Simulation summary

Crystal  Space group  Case  Theory  Remark  Result
Zr3Zn4Se  I4/mcm, #140  In-for-Zn substitution (In_Zn), 1 out of 16  r²SCAN+SOC  doubtful: it includes the strain energy of another functional's geometry  substitution energy E_sub 0.33 eV
Cr2Al  P-3m1, #164  (10-10) slab, slab thickness = 3.5 Å  HISS  -  calculated band gap 0.00 eV
Ti2MoGe2Si4  C222  -  PBEsol  -  density of states N(E) averaged over approximately EF ± 0.2 eV 0.301 states/eV per atom; G_VRH 133.6 GPa; Young's modulus E in the Hill approximation 315.5 GPa; ν_VRH 0.181; polycrystalline longitudinal elastic wave velocity vl 7.638 km s⁻¹; isotropic aggregate VS 4.769 km s⁻¹
Mo7Cr  R-3m, #166  -  PBEsol  -  density of states N(E) averaged over approximately EF ± 0.4 eV 0.744 states/eV per atom
PbSnSe2  P4/nmm, #129  (100) slab, slab thickness = 6.5 Å  rev-vdW-DF2  -  electron affinity (EA) 4.11 eV
ZrAlMoN3  I4mm  (110) surface, 6.5 Å film  PET-OMAD-S (machine-learned potential)  -  specific surface energy 1.27 J/m2
LaYSi2O7  C2  -  PBEsol  doubtful  hole effective mass (harmonic mean over directions) 2.426 m₀
ordered Ga0.4Al0.6As0.4Sb0.6  R3m, #160  -  PBEsol  -  c44 28.61 GPa; ν_VRH 0.271; empirically predicted hardness HV 4.730 GPa; polycrystalline longitudinal elastic wave velocity vl 4.650 km s⁻¹; isotropic aggregate VS 2.605 km s⁻¹; Debye temperature from elastic constants 289.7 K
3C-SiC  -  Pt-for-Si substitution (Pt_Si), 1 out of 16  optB88-vdW  doubtful: it includes the strain energy of another functional's geometry  substitution energy E_sub 5.07 eV
HfTi2GeO8  Cm, #8  Bi-for-Ti substitution (Bi_Ti) (5-fold site), 1 out of 6  PBEsol  -  net spin magnetisation per cell 1 Bohr magnetons; maximum local spin moment 0.185 Bohr magnetons
La2Cu4Ge3As  P4mm, #99  Zn-for-Ge substitution (Zn_Ge) (site 1 of 3), 1 out of 9  SG4  -  density of states N(E) averaged over approximately EF ± 0.4 eV 0.305 states/eV per atom
Co2PtPd  P4/nmm, #129  -  PBEsol  -  calculated band gap 0.00 eV
Y2TeSe  P63/mmc  -  OFR2  -  density of states N(E) averaged over approximately EF ± 0.2 eV 0.311 states/eV per atom
Ni2AgSn  Ama2, #40  -  MS0  -  density of states N(E) averaged over approximately EF ± 0.2 eV 0.637 states/eV per atom
ordered Ta1.75Nb0.25N  P3m1, #156  -  HSE06  -  density of states N(E) averaged over approximately EF ± 0.4 eV 0.350 states/eV per atom
Ba2CuAuO4  P4/mmm, #123  neutral native Cu interstitial (Cu_i), 32-atom host supercell  HSE06  -  density of states N(E) averaged over approximately EF ± 0.4 eV 0.201 states/eV per atom; spin polarisation near the Fermi level 17.71 %; maximum local spin moment 0.666 Bohr magnetons
Sn3Ge2Si  I-4m2  -  r2SCAN  -  heat of formation 0.08 eV per atom
MgZn2WO6  R3, #146  neutral Mg vacancy (V_Mg), vs. pure elements, 40 atoms/cell  HSE06  doubtful: it includes the strain energy of another functional's geometry  E_form 9.60 eV
CsRb2Cr3Se6  Cm, #8  -  PET-OMat-S (machine-learned potential)  -  G_VRH 24.08 GPa; Young's modulus E in the Hill approximation 60.58 GPa; max. Γ phonon freq. (computed cell) 244.1 cm⁻¹; ΔE_mix vs. R3m RbCrSe2 and R3m CsCrSe2 3.029 meV atom⁻¹; ν_VRH 0.258; polycrystalline longitudinal elastic wave velocity vl 3.845 km s⁻¹
Pb5Sn3SeTe7  R3m, #160  -  LDA  -  calculated width of the largest electronic gap close to EF 0.295 eV; calculated energy gap between occupied and unoccupied states 0.295 eV
Ti5Sb3  I4/mcm, #140  (101) slab, slab thickness = 4.8 Å  r2SCAN  -  density of states N(E) averaged over approximately EF ± 0.2 eV 1.035 states/eV per atom
Ge3Bi2Te6  Cm, #8  I-for-Te substitution (I_Te) (site 4 of 6), 1 out of 18  r²SCAN+rVV10  -  substitution energy E_sub 0.16 eV
Cd2HgZn2S5  Cm  -  PBEsol  -  lowest ω_opt(Γ) (< 0 if imaginary) 29.25 cm⁻¹
SrAg9Zn3  C2/m, #12  -  r²SCAN+D4  -  density of states N(E) averaged over approximately EF ± 0.4 eV 0.319 states/eV per atom